Calculated properties

Calculations on charge-compensated Al/Sc co-doped polar orthorhombic HfO₂ (Pca2_1) with Al on 6.25% and Sc on 6.25% of cation sites and vacancies on 3.12% of O sites (unstressed, one Hf₂₈Al₂Sc₂O₆₂ special quasi-random structure, single-domain, long axis labelled 1, positive 3 along the polarization relative to the fluorite parent phase) with r²SCAN+rVV10 (remark: not checked against measurements; functionals disagree widely) yield a piezoelectric constant d33,f of a clamped film (along c) of 2.15 pm/V.

With HSE, we obtain for oxygen vacancy with incorporated nitrogen near the interface between amorphous HfO₂ and the amorphous In₂O₃ beneath it (1.3 Å from interface 1 on the amorphous In₂O₃ side) (remark: one site in one model; this method missed its lab check) an isotropic N-14 hyperfine coupling of the atom with the most spin (charge state +2) of 36.5 MHz.

Calculations on the reaction MoCl5 → MoCl4(NH)* + Cl* (in which its Mo-Cl bond parts, with what it took from the surface in brackets) on AlN(0001) with a mixed 3:1 NH₂:NH₃ termination, one group on every top Al atom (lateral cell area 1.00 nm², under 10 Pa of gas) with transition-state theory on r²SCAN+rVV10 (remark: this method missed its lab check on sticking probabilities; includes a surface proton's move; other bonds change too; the polar slab has an unscreened field; with estimated vibrations) yield a log10 of the net rate per site in s⁻¹, ignoring competing reactions (150 °C) of -5.1, a log10 of the net rate per site in s⁻¹, ignoring competing reactions (250 °C) of -4.4, a log10 of the net rate per site in s⁻¹, ignoring competing reactions (350 °C) of -4.0 and a log10 of the net rate per site in s⁻¹, ignoring competing reactions (450 °C) of -3.7.

Calculations on gaseous AlH3(AsH3) (name: (arsine)trihydridoaluminium) with ωB97M-V//ωB97X-D3(BJ) yield a As 4p share of the extra electron's orbital in the fragmented anion of 69 %, a H 1s share of the extra electron's orbital in the fragmented anion of 18 %, a Al 3p share of the extra electron's orbital in the fragmented anion of 9 % and a root-mean-square radius of the extra electron's orbital in the fragmented anion of 2.2 Å.

With LC-ωPBE, we obtain for a near-interface Si dangling bond with one O and two Si back-bonds at SiO₂-covered Si₀.₇₅Ge₀.₂₅(001) strained to Si (0.7 Å into the Si0.75Ge0.25 from interface 2, total charge 0, reaction: Si• + H2O → Si-OH + H) (remark: one path at one site in one model; the released atom ends up bonded, not free; an end point may not be fully relaxed; the path dips below its start; not checked against measurements) a reaction energy (final less initial state) of -1.02 eV.

Calculations on an O atom (bonded to 1 In and 3 Zn; 3.96 Å from the defect) at interstitial H (charge -1; as H on metal; nearest metals In at 1.8 Å, In at 1.9 Å, Zn at 2.6 Å, Ga at 2.8 Å and In at 3.4 Å) in amorphous InGaZnO₄ with a low mass density of 5.24 g cm⁻³ with LAK on r²SCAN geometries (remark: such values missed their lab check; a learned potential made the glass; usually not the lowest form at this charge; includes a lasting rearrangement of the glass) yield a quadrupole coupling C_Q of ¹⁷O of 1.81 MHz.

With r²SCAN, we obtain for the 13 O atoms (those within 4 Å of the defect) at an O vacancy holding one H (charge +1; as H on metal; the missing O was bonded to 1 In and 2 Ga; nearest metals Ga at 1.9 Å, In at 2.0 Å, Ga at 2.9 Å, In at 3.1 Å and Zn at 3.3 Å) in amorphous In-Ga-Zn oxide (In:Ga:Zn = 1:2:1) (remark: not checked against measurements; a learned potential made the glass; includes a lasting rearrangement of the glass; without the cell's charged background, about 0.2 eV higher per unit of positive charge) a mean initial-state O 1s binding-energy shift (relative to the same atoms without the defect) of 0.00 eV.

With harmonic transition-state theory on optB88-vdW//rev-vdW-DF2, we obtain for the reaction MoF3* → MoF2* + F* on Mo(111) (remark: the same calculation in rev-vdW-DF2 missed its lab check on barriers) a log10 of the forward rate constant in s⁻¹ (200 °C) of 11.1, a log10 of the forward rate constant in s⁻¹ (300 °C) of 11.4, a log10 of the forward rate constant in s⁻¹ (400 °C) of 11.6 and a log10 of the backward rate constant in s⁻¹ (300 °C, per site at unit coverages) of 10.7.

Calculations on an added F atom (bonded to 1 Si at 1.58 Å; 5.4 Å into the amorphous SiO2 from the interface) at an O dangling bond (backed by one Si) with F in place of the O (charge 0; 5.4 Å into the amorphous SiO2 from the interface) in a stack of SiO2 on Si(001) (model 3) with PBEsol ΔSCF on HSE06 geometries (remark: atoms' shifts narrowly missed their lab check; one small model of the interface) yield a core-level F 1s binding energy (from the valence band maximum of Si, calibrated to one measured line) of 686.81 eV.

With PBEsol on r²SCAN+rVV10 geometries, we obtain for a free-standing TiO₂(001) thin film (rutile, P42/mnm, 10 cation layers) (2×2 surface supercell (84 Å²), each surface carrying 4 substitutional NH on O sites) (remark: not checked against measurements) a surface energy (mean of both faces, relative to the crystal and free NH3 and H2O at 0 K) of 2.03 J/m2 and an energy change from the bare film (per O replaced by NH, taking up NH3 and giving off H2O, negative if favorable) of 0.936 eV.

With HSE, we obtain for the H interstitial adjacent to substitutional Al in C (Fd-3m) (lowest-energy structure taken separately for each charge) (remark: the pair may not be bound) a transition level above valence band (-1/-2) of 4.94 eV, a pressure coefficient of the transition level's height above the valence band (-1/-2) of 4 meV/GPa and a pressure coefficient of the transition level's depth below the conduction band (-1/-2) of 1 meV/GPa.

With r²SCAN+rVV10, we obtain for an antipolar Pbca Hf₀.₅Zr₀.₅O₂ (100) slab in vacuum (6 cation layers) (indexed on a 10.0 × 5.2 × 5.1 Å cell, Hf and Zr in alternate planes, in-plane lattice relaxed, with areas as cut, bare) (remark: not checked against measurements; the k-mesh can miss a band edge) an electron affinity (from the bulk band edge, mean of both faces) of 3.46 eV.

Calculations on Ru_4 on the (101) surface of α-cristobalite SiO₂ bearing 4.9 F atoms per nm² (energetically preferred flat adsorption geometry) with r²SCAN+rVV10 (remark: the flat form may be barely stable, or a saddle) yield a shortest Ru-Ru distance within the cluster of 2.21 Å, a shortest distance to a surface Si atom of 2.31 Å, a net Bader charge on the cluster of 0.35 e, a net Hirshfeld spin moment on the cluster of 0.0 μB and an adhesion energy against the free cluster frozen in this shape (positive if bound) of 1.36 eV.

Calculations on a Zn atom (neighbours O at 1.90, 2.06, 2.09 and 2.10 Å; H at 1.72 Å; nearest metal Zn at 2.86 Å; 1.72 Å from the defect) at interstitial H (charge 0; as H on metal; nearest metals Zn at 1.7 Å, Zn at 2.0 Å, Zn at 2.0 Å, Zn at 2.7 Å and Zn at 3.1 Å) in indium zinc oxide (amorphous, 1 In per 3 Zn) with r²SCAN (remark: a learned potential made the glass; the structure isn't a minimum in HSE06; the isotropic part lacks core polarization; this form is never the stable one in HSE06) yield an isotropic ⁶⁷Zn hyperfine coupling of 33.3 MHz, a principal ⁶⁷Zn hyperfine value (smallest in size) of 19.8 MHz, a principal ⁶⁷Zn hyperfine value (middle in size) of 30.6 MHz and a principal ⁶⁷Zn hyperfine value (largest in size) of 49.5 MHz.

Calculations on one Zn atom on free-standing monolayer 1T-HfS2 with one S vacancy in the upper face with r²SCAN+rVV10 (remark: not checked against measurements) yield a barrier to pass through the sheet from where it lands (from above) of 1.79 eV and a barrier to pass through the sheet from where it lands (from below) of 0.80 eV.

Calculations on rutile TiO2 with 1 Be for Ti and 2 F for O in 8 formula units (lowest arrangement found, stress-free, space group Cm) with r²SCAN+rVV10 (remark: not checked against measurements) yield a share of O in the valence band edge of 0.94, a share of Ti in the conduction band edge of 0.94 and a share of O in the conduction band edge of 0.05.